{"compound": "amorphous InGaZnO4 (cooled at 3 K/ps)", "system": "O atom (bonded to 1 Ga and 3 Zn at 1.95 to 2.02 Å), defect-free, quenched sample 4", "method": "LAK on r2SCAN geometries", "remark": "such values missed their lab check; a learned potential made the glass; the sign means little, as η is near 1", "¹⁷O quadrupole coupling C_Q (eQV_zz/h) [MHz]": -2.09}